Computed values

hexagonal Ta2Nb3VN6 [#187], Sn replacing Nb (site 2 of 2), substitution level 1/12 by r²SCAN → electronic density of states near the Fermi level (within about 0.4 eV) 0.267 states/eV per atom
orthorhombic Nb6Mo5Pt [#71] by LDA → calculated energy gap 0.00 eV
tetragonal Ca2Ag5Zn2 [#123], Au replacing Zn, substitution level 1/8 by PBEsol → electronic density of states near the Fermi level (within about 0.4 eV) 0.378 states/eV per atom
AgCu2BiF8 [I422] by HSE06 (remark: doubtful) → calculated widest DOS gap near the Fermi level EF 3.662 eV
HfNi7As2 [I4/mmm] by r²SCAN → atomic volume 13.0 Å^3/atom
TiNi4 [I4/m] by LDA (remark: doubtful: it includes the strain energy of another functional's geometry) → E_form -0.33 eV per atom
orthorhombic Ba4CuAu3As4 [#44] by MACE-MPA-0 (machine-learned potential) → atomic volume 27.6 Å^3/atom
monoclinic zirconium trisulphide [#11], Fe replacing S (site 1 of 3), dopant: Fe, 2.78% by HSE06 → calculated widest DOS gap near the Fermi level EF 1.145 eV, calculated highest occupied to lowest unoccupied eigenvalue gap 1.145 eV, net μ_spin per cell 2 μB, largest atomic spin magnetic moment 2.865 μB [experiment: undoped ZrS3 (monoclinic, P21/m): optical gap 2.17 eV (single crystal, optical transmission)]
cubic zirconium disulphide [#227] by LDA (remark: doubtful: it includes the strain energy of another functional's geometry) → E_form -1.66 eV per atom [experiment: ZrS2 (P-3m1): formation enthalpy -135.3 kcal/mol (298 K)]
tetragonal CuAl2AsSe2 [#119], (100) facet, thickness t = 7.9 Å by HSE12 → valence band maximum below the vacuum level 5.20 eV
Ag4Si [P-421c], (001) surface, 8.6 Å film by r²SCAN → workfunction 4.21 eV
Hf5ZrS3 [R3] by PET-MAD-S 1.6 (machine-learned potential) → aggregate shear-wave velocity VS 2.693 km s⁻¹, θD from the mean sound velocity 330.9 K
monoclinic Au3InSbBi [#11], (001) facet, thickness t = 8.8 Å by HLE17 → workfunction 5.19 eV
trigonal NbW3Se5Te3 [#156], neutral W self-interstitial, 36-atom supercell, referenced to the pure elements by HSE06 (remark: doubtful: it includes the strain energy of another functional's geometry) → defect formation enthalpy ΔHf 3.53 eV
rhombohedral Ti2V2W3 [#166] by r2SCAN+rVV10 → electronic density of states near the Fermi level (within about 0.4 eV) 1.251 states/eV per atom
Sr2ZnAsSb [Cmc21] by WC → direction-averaged hole mass mh (harmonic mean) 0.169 m₀